First-principles data

At the r2SCAN ΔSCF on r2SCAN+rVV10 geometries level, a surface O atom (bonded to H and Si, and to B of the adsorbate; donating an H bond to O; level with the adsorbate-free surface's top heavy atom) beside intact adsorbed BH3 on (101) surface of α-cristobalite SiO2 with a single-silanol density of 4.9 nm⁻² (adsorbed at an areal density of 0.61/nm²) (remark: its lab check passed, but had no case like this) shows an O 1s BE (vs. E_vac of the adsorbate-free surface, one-point calibration to experiment) of 539.86 eV, a ΔBE(O 1s) vs. the substrate peak of 1.89 eV, an initial-state term of ΔEB(O 1s) relative to the substrate line of 1.56 eV and a core-hole screening contribution to the O 1s BE shift relative to the substrate signal of 0.33 eV.